amorphous gallium-zinc oxide (2:1 Ga:Zn), O atom (bonded to 2 Ga and 2 Zn at 1.96 to 2.09 Å), defect-free, quenched sample 4 / HSE06 on r²SCAN geometries (remark: such values missed their lab check; a learned potential made the glass) / electric quadrupole coupling constant C_Q of the O-17 nucleus: 2.01 MHz
amorphous gallium-zinc oxide (1:5 Ga:Zn), O atom (bonded to 2 Ga and 1 Zn; 3.14 Å from the defect) at interstitial H (charge -1; as H on metal; nearest metals Zn at 1.5 Å, Zn at 2.0 Å, Zn at 2.7 Å, Zn at 2.8 Å and Zn at 3.0 Å) / r²SCAN (remark: such values missed their lab check; a learned potential made the glass; usually not the lowest form at this charge) / electric quadrupole coupling constant C_Q of the O-17 nucleus: 5.22 MHz / η (EFG): 0.63
amorphous Ga-Zn oxide (Ga:Zn = 1:1), O atom (bonded to 3 Ga and 1 Zn at 1.85 to 2.18 Å), defect-free, quenched sample 5 / HSE06 on r²SCAN geometries (remark: such values missed their lab check; a learned potential made the glass) / electric quadrupole coupling constant C_Q of the O-17 nucleus: 3.28 MHz
amorphous In-Ga oxide (In:Ga = 3:1), O atom (neighbours Ga at 1.85 Å (which has 5 O), In at 2.05 Å (5 O), In at 2.12 Å (5 O); 2.39 Å from the defect) at an O vacancy (charge +2; the missing O was bonded to 3 In and 1 Ga; nearest metals In at 2.2 Å, Ga at 2.2 Å, In at 2.3 Å, In at 2.5 Å and In at 3.3 Å) / LAK on r²SCAN geometries (remark: such values missed their lab check; a learned potential made the glass; the structure isn't a minimum in HSE06) / electric quadrupole coupling constant C_Q of the O-17 nucleus: 4.16 MHz / η (EFG): 0.27
amorphous indium-zinc oxide (1:5 In:Zn), O atom (bonded to 4 Zn; 3.35 Å from the defect) at an O vacancy (charge +2; the missing O was bonded to 1 In and 3 Zn; nearest metals Zn at 2.4 Å, Zn at 2.5 Å, Zn at 2.7 Å, Zn at 3.1 Å and In at 3.1 Å) / HSE06 on r²SCAN geometries (remark: such values missed their lab check; a learned potential made the glass; includes a lasting rearrangement of the glass) / electric quadrupole coupling constant C_Q of the O-17 nucleus: 2.40 MHz
amorphous indium-gallium oxide (1:5 In:Ga), O atom (bonded to 1 In and 2 Ga at 1.83 to 2.12 Å) (the lower in coupling of 2 such), defect-free, quenched sample 7 / r²SCAN (remark: such values missed their lab check; a learned potential made the glass) / electric quadrupole coupling constant C_Q of the O-17 nucleus: 5.17 MHz / η (EFG): 0.41
amorphous indium-gallium oxide (1:1 In:Ga), O atom (bonded to 1 In and 3 Ga; 2.65 Å from the defect) at an O vacancy holding one H (charge -1; as H on metal; the missing O was bonded to 3 In and 1 Ga; nearest metals Ga at 1.9 Å, In at 2.4 Å, In at 2.6 Å, In at 2.7 Å and In at 3.1 Å) / r²SCAN (remark: such values missed their lab check; a learned potential made the glass; it may ionize in a larger cell; metals trap two of the electrons, and in HSE06 such forms are almost never as stable as charge +1; includes a lasting rearrangement of the glass) / electric quadrupole coupling constant C_Q of the O-17 nucleus: -1.58 MHz / η (EFG): 0.12
amorphous In-Ga-Zn-O (In:Ga:Zn = 2:1:3), O atom (bonded to 1 In, 1 Ga and 2 Zn; 2.74 Å from the defect) at an O vacancy (charge +2; the missing O was bonded to 2 In and 1 Zn; nearest metals Zn at 2.4 Å, Zn at 2.6 Å, In at 2.7 Å, In at 3.0 Å and In at 3.1 Å) / r²SCAN (remark: such values missed their lab check; a learned potential made the glass) / electric quadrupole coupling constant C_Q of the O-17 nucleus: -1.87 MHz / η (EFG): 0.53
amorphous gallium-zinc oxide (1:2 Ga:Zn), O atom (bonded to 1 Ga and 3 Zn; to 2 Ga and 2 Zn without the defect; 2.85 Å from the defect) at an O vacancy (charge +2; the missing O was bonded to 3 Zn; nearest metals Zn at 2.1 Å, Zn at 2.7 Å, Zn at 2.7 Å, Ga at 3.2 Å and Zn at 3.3 Å) / LAK on r²SCAN geometries (remark: such values missed their lab check; a learned potential made the glass; includes a lasting rearrangement of the glass) / electric quadrupole coupling constant C_Q of the O-17 nucleus: 1.97 MHz
amorphous indium-gallium oxide (2:1 In:Ga), O atom (bonded to 1 In and 2 Ga; 3.67 Å from the defect) at interstitial H (charge -1; as H on metal; nearest metals In at 1.9 Å, In at 2.3 Å, Ga at 3.0 Å, Ga at 3.1 Å and In at 3.2 Å) / LAK on r²SCAN geometries (remark: such values missed their lab check; a learned potential made the glass; usually not the lowest form at this charge) / electric quadrupole coupling constant C_Q of the O-17 nucleus: 4.86 MHz
glassy InGaZnO4, O atom (bonded to 2 In, 1 Ga and 1 Zn; 2.93 Å from the defect) at an O vacancy (charge +2; the missing O was bonded to 3 In; nearest metals In at 2.1 Å, In at 2.2 Å, In at 2.4 Å, Ga at 3.2 Å and In at 3.3 Å) / r²SCAN (remark: such values missed their lab check; a learned potential made the glass) / electric quadrupole coupling constant C_Q of the O-17 nucleus: 3.02 MHz / η (EFG): 0.79
amorphous indium-gallium oxide (1:2 In:Ga), O atom (bonded to 3 Ga at 1.85 to 1.94 Å), defect-free, quenched sample 7 / r²SCAN (remark: such values missed their lab check; a learned potential made the glass) / electric quadrupole coupling constant C_Q of the O-17 nucleus: 6.16 MHz / η (EFG): 0.38